Zn3As2O8 in P-1 | HSE06 | strong-absorption onset (α = 10 μm⁻¹): 5.590 eV | reflectivity at 589 nm: 8.135 % | RI at 589 nm: 1.798 | k (589 nm): 0.000 | RI at 193 nm: 2.078 | k (193 nm): 0.292
IrNi2Zn4 in I4/mmm, point defect Mn_Ir, 1 in 4 | PBEsol | density of states within about 0.4 eV of the Fermi energy: 0.444 states/eV per atom | spin polarization near EF: -19.47 % | net magnetic moment of the simulation cell (spin only): 2.756 μB | largest local spin magnetic moment μ_spin: 2.624 μB